First-principles data

compound, symmetry, system, theory, result
SnGaAgSe4, "I-4, #82", 600 K, r2SCAN+rVV10, frequency below which phonons contribute 50% of κL 23 cm-1; frequency below which phonons contribute 90% of κL 55 cm-1
triplite (Mn2PO4F), -, -, r2SCAN+U, mean phonon frequency ⟨ω⟩ for Mn atoms 187 cm-1; mean phonon frequency ⟨ω⟩ for P atoms 645 cm-1; mean phonon frequency ⟨ω⟩ for O atoms 504 cm-1; mean phonon frequency ⟨ω⟩ for F atoms 244 cm-1
Al2SiO5, Pnnm, -, DFT (r2SCAN), percent change in lattice parameter a per 1% change in volume 0.47; percent change in lattice parameter b per 1% change in volume 0.32; % change in c per 1% change in cell volume 0.21
VMg2CaF8, "Cmmm, #65", 300 K, r2SCAN+U, lattice thermal conductivity κL in the a direction 9.2 W m-1 K-1; lattice thermal conductivity κl in the b direction 7.5 W m-1 K-1; c-axis phonon thermal conductivity kph 12 W m-1 K-1